crystal & space group & theory & birefringence & refractive index \\
\hline
SrW2O6 & C2/m & HSE06, of the electrons alone, at long wavelengths & 0.628 & 2.084 \\
rhombohedral Sc3GaO6 & R-3 & r2SCAN, of the electrons alone, at long wavelengths & 0.015 & 2.044 \\
tetragonal S12A7 & I-4 & r2SCAN0, of the electrons alone, at long wavelengths & 0.009 & 1.591 \\
monoclinic SrIrO4 & C2/c & HSE06, on the structure from r2SCAN, of the electrons alone, at long wavelengths & 0.425 & 2.227 \\
trigonal LaZrSbO6 & P312 & r2SCAN, of the electrons alone, at long wavelengths & 0.136 & 1.971 \\
tetragonal BaAg2SiS4 & I-42m & r2SCAN, of the electrons alone, at long wavelengths & 0.189 & 2.397 \\
γ-dicalcium germanate & - & r2SCAN, of the electrons alone, at long wavelengths & 0.048 & 1.735 \\
Ca3Fe2Zr2SiO12 & I41/acd & HSE06, on the structure from r2SCAN+U, of the electrons alone, at long wavelengths & 0.009 & 1.937 \\